According to LAK on r2SCAN geometries, a Zn atom (bonded to 5 O; to 4 O without the defect; 2.56 Å from the defect) at interstitial H (charge -1; as a hydroxyl; nearest metals Zn at 2.6 Å, Ga at 2.6 Å, Zn at 2.7 Å, Zn at 2.8 Å and Ga at 2.9 Å) in amorphous GaZnO_x (Ga/Zn = 1/1) (remark: such values missed their lab check; a learned potential made the glass; metals trap two of the electrons) has a quadrupole coupling C_Q of ⁶⁷Zn of -22.2 MHz.